[DFT-PBE] TaSiGeC (R3m): density of states at the Fermi level = 0.422 states/eV per atom, mean Fermi velocity = 5.536 10⁵ m/s
[PBE+SOC] C4 Nb1 Ta3 (Pm-3m, no. 221): density of states at the Fermi level = 0.357 states/eV per atom